With rev-vdW-DF2, we obtain for Ru(tmm)(CO)3 adsorbed on Ru(0001) precovered with 1.9 tmm per nm² (1.59 nm² cell, tmm: trimethylenemethane) (remark: this method missed its lab check on clean surfaces) an adsorption energy (negative if bound) of -3.20 eV.
Calculations on hexafluorobutadiene adsorbed on bare Ti(0001) (undissociated, 0.84 molecules/nm²) with rev-vdW-DF2 (remark: the same calculation in r2SCAN+rVV10 missed its lab check; the program warned about an electronic state; at best metastable, as a reacted form is lower in r2SCAN+rVV10) yield an adsorption energy (negative if bound) of -0.50 eV.
With r2SCAN+rVV10, we obtain for Mn₂(CO)₁₀ adsorbed on hydroxylated α-cristobalite SiO₂(101) with 4.9 single Si–OH groups per nm² (undissociated, 0.61 molecules/nm²) (remark: this method missed its lab check) an adsorption energy (negative if bound) of -0.70 eV.
With r2SCAN+rVV10//rev-vdW-DF2, we obtain for SiH₄ adsorbed on Mo(110) with an Si precoverage of 10.7 nm⁻² (lateral cell area: 1.12 nm²) (remark: the same calculation in rev-vdW-DF2 missed its lab check on clean surfaces) an adsorption energy (negative if bound) of -0.26 eV.
Calculations on pyridine adsorbed on TiN(111), with a full layer of NH in the places of the next N (undissociated, 1.08 molecules/nm²) with vdW-DF2 (remark: not checked against measurements; an idealized termination) yield an adsorption energy (negative if bound) of -0.43 eV.
Calculations on SiMe3(NHSiMe3) adsorbed on fluorinated monoclinic HfO2(001), with 7.6 bridging F per nm² (coverage 0.95 per nm², intact) with HSE06-D3//r2SCAN+rVV10 (remark: not checked against measurements; one of several forms of this termination; the surface is metastable, as it has a lower form) yield an adsorption energy (negative if bound) of -1.23 eV.
Calculations on HCl on Si(100)-(2×1) bearing a NH₂–H pair on every dimer in the same-side (non-alternating) arrangement along the row (undissociated, 0.85 molecules/nm²) with r2SCAN+rVV10 in VASP (remark: not checked against measurements; at best metastable, as a reacted form is lower in r2SCAN+rVV10) yield an adsorption energy (negative if bound) of -0.25 eV.
Calculations on CpH adsorbed on Si-terminated TiSi(210) (axes b < c < a) with rev-vdW-DF2 (remark: this method missed its lab check) yield an adsorption energy (negative if bound) of -0.98 eV and a formation energy (against CH4(g) and H2(g)) of 5.02 eV.
With RPBE//rev-vdW-DF2, we obtain for the CH₂CH₂CH₂CH₂CHCH ring adsorbed on Ir(211) (remark: the same calculation in rev-vdW-DF2 missed its lab check) an adsorption energy (negative if bound) of -0.85 eV and a formation energy (against CH4(g) and H2(g)) of 5.17 eV.
Calculations on MeNH2 adsorbed on hydroxylated monoclinic ZrO2(-111), with 4.5 bridging OH per nm² (undissociated, 0.75 molecules/nm²) with ωB97M-V//r2SCAN+rVV10 (remark: not checked against measurements; a bond of the surface opens) yield an adsorption energy (negative if bound) of -1.34 eV.
With RPBE//rev-vdW-DF2, we obtain for MoBr₄ on a tetragonal MoSi₂(110) surface terminated by both Mo and Si atoms (remark: the same calculation in rev-vdW-DF2 missed its lab check) an adsorption energy (negative if bound) of -3.37 eV and a formation energy (against Mo(s), HBr(g) and H2(g)) of -4.41 eV.
With ωB97M-V//r2SCAN+rVV10, we obtain for atomic O adsorbed on β-Si3N4(0001) with 6.0 Cl and 6.0 NH per nm² (coverage of 0.67 nm⁻²) (remark: not checked against measurements; at best metastable, as a reacted form is lower in r2SCAN+rVV10; a bond of the surface opens) an adsorption energy (negative if bound) of -2.17 eV and an adsorption energy (against half a free O2 molecule) of 0.50 eV.
With RPBE//rev-vdW-DF2, we obtain for adsorbed AlH(CH₃)Br on Al-terminated Al₃Ti(110) (remark: the same calculation in rev-vdW-DF2 missed its lab check) an adsorption energy (negative if bound) of -1.17 eV and a formation energy (against Al(s), HBr(g), CH4(g) and H2(g)) of -1.16 eV.
With r2SCAN+rVV10, we obtain for O/Ge(100)-p(2×2) (bare surface, buckled dimers) (coverage of 0.78 nm⁻²) (remark: this method missed its lab check; a bond of the surface opens) an adsorption energy (negative if bound) of -5.34 eV and an adsorption energy (against half a free O2 molecule) of -2.51 eV.
Calculations on SiMe3(NMe2) adsorbed on a free monolayer of h-BN (undissociated, 0.74 molecules/nm²) with RPBE-D3//r2SCAN+rVV10 (remark: not checked against measurements) yield an adsorption energy (negative if bound) of -0.50 eV.
With HSE06-D3//r2SCAN+rVV10, we obtain for Ti(OMe)4 adsorbed on amorphous Al2O3 with 7.2 OH per nm² (coverage 0.90 per nm², intact) (remark: not checked against measurements; one small patch, and a learned potential made the glass; counts from the monomer, though the vapour can be largely dimers; the surface is metastable, as it has a lower form) an adsorption energy (negative if bound) of -1.96 eV.
With RPBE//rev-vdW-DF2, we obtain for SiI₂* on Co/Si-terminated CoSi(100) (remark: the same calculation in rev-vdW-DF2 missed its lab check; some starts fell apart, so it may be short-lived) an adsorption energy (negative if bound) of -2.39 eV and a formation energy (against HI(g), SiH4(g) and H2(g)) of -2.42 eV.
With RPBE-D3//r2SCAN+rVV10, we obtain for dicobalt hexacarbonyl tert-butylacetylene adsorbed on bare anatase TiO2(101) (coverage 0.52 per nm², intact) (remark: not checked against measurements) an adsorption energy (negative if bound) of -0.96 eV.
With rev-vdW-DF2, we obtain for HF* on Al/Co-terminated CoAl(110) (remark: this method missed its lab check) an adsorption energy (negative if bound) of -0.25 eV.
With rev-vdW-DF2//r2SCAN+rVV10, we obtain for AlMe3 adsorbed on hydroxylated wurtzite ZnO(0001), with 5.6 bridging OH per nm² (undissociated, 0.92 molecules/nm²) (remark: not checked against measurements; partly dissociated, with a bond stretched by over 18%; the slab has an unscreened polarization field; counts from the monomer, though the vapour can be largely dimers; at best metastable, as a reacted form is lower in r2SCAN+rVV10; a bond of the surface opens) an adsorption energy (negative if bound) of -1.93 eV.
Calculations on HfCl₄ on the clean diamond(100)-(2×1) surface with symmetric dimers (undissociated, 0.99 molecules/nm²) with r2SCAN+rVV10 (remark: this method missed its lab check; a lower magnetic state wasn't used) yield an adsorption energy (negative if bound) of -1.62 eV.
With optB88-vdW//rev-vdW-DF2, we obtain for SiCl4 adsorbed on Si-terminated Mo3Si(110) (remark: the same calculation in rev-vdW-DF2 missed its lab check) an adsorption energy (negative if bound) of -0.54 eV and a formation energy (against HCl(g), SiH4(g) and H2(g)) of -3.80 eV.
Calculations on H₂ on Si₀.₅Ge₀.₅(100)-(2×1):H, one H on every dimer atom (undissociated, 0.82 molecules/nm²) with r2SCAN+rVV10 (remark: not checked against measurements; has an imaginary mode, so may not be a minimum; one random arrangement of the alloy) yield an adsorption energy (negative if bound) of -0.05 eV.
With vdW-DF2, we obtain for TiF₄ on clean Cu(111) (undissociated, 1.14 molecules/nm²) (remark: the same calculation in r2SCAN+rVV10 missed its lab check) an adsorption energy (negative if bound) of -0.24 eV.
With rev-vdW-DF2, we obtain for SiH3(NMe2) adsorbed on bare β-Mo2N(001) (undissociated, 0.69 molecules/nm²) (remark: the same calculation in r2SCAN+rVV10 missed its lab check; partly dissociated, with a bond stretched by over 18%; the surface is metastable, as it has a lower form; at best metastable, as a reacted form is lower in r2SCAN+rVV10) an adsorption energy (negative if bound) of -3.15 eV.
With r2SCAN+rVV10, we obtain for CF3 adsorbed on bare C54-TiSi2(001) (coverage 0.64 per nm², intact) (remark: not checked against measurements; the thin slab distorts; the surface is metastable, as it has a lower form) an adsorption energy (negative if bound) of -2.72 eV.